Computed values

HfZr3C4 (space group Cmmm), substitutional Mo impurity at the Hf site, -2.4% biaxial strain in the (110) plane, 1/4 doping by PET-OMat-S (machine-learned potential) → energy of substitution 1.8 eV
Al (space group I4/mmm), Si at a substitutional site, site fraction 1/36 by SevenNet-0 (machine-learned potential) → energy of substitution 0.3 eV
In3Al2GaN6 (space group Cm), C substituting for N (site 4 of 4), 1 in 24 by PBEsol → energy of substitution 3.8 eV
ZrTiN2 (space group R-3m), substitutional Nb impurity at the Zr site, site fraction 1/7 by PBE (remark: doubtful: it includes the strain energy of another functional's geometry) → energy of substitution 1.3 eV
Ga2Al3Sb5 (space group C2), substitutional Cd impurity at the Ga site, site fraction 1/6 by PET-OMat-S (machine-learned potential) → energy of substitution 0.5 eV
wurtzite AlN (space group P63mc), C substituting for N, under +2.4% of biaxial strain in the (0001) plane, 1 in 24 by SevenNet-l3i5+D3(BJ) (machine-learned potential) → energy of substitution 4.5 eV
Mo (space group Im-3m), Ni substituting for Mo, 1 in 32 by MACE-MPA-0 (machine-learned potential) → energy of substitution 0.8 eV
hexagonal NiTe, substitutional Cu impurity at the Ni site, +0.5% biaxial strain in the (0001) plane, 1/16 doping by PET-OMat-S (machine-learned potential) → energy of substitution 0.4 eV
Li2F (space group P-3m1), O substituting for F, 1 in 9 by PBE → energy of substitution 0.0 eV
InGa2AsSb2 (space group I-4m2), Cd substituting for In, 1 in 5 by r2SCAN (remark: doubtful) → energy of substitution 0.5 eV
TiNbSi4 (space group F222), substitutional Hf impurity at the Ti site, site fraction 1/6 by SevenNet-l3i5 (machine-learned potential) → energy of substitution 0.1 eV
MoWS4 (space group P-6m2), substitutional Cl impurity at the S site (next to 3 W), site fraction 1/16 by LDA (remark: doubtful: it includes the strain energy of another functional's geometry) → energy of substitution 1.3 eV